dizirconium silicide in I4/mcm, Al<sub>Zr</sub>, 1/16 substitution by PET-OMat-S (machine-learned potential) -> ΔE<sub>sub</sub> 1.0 eV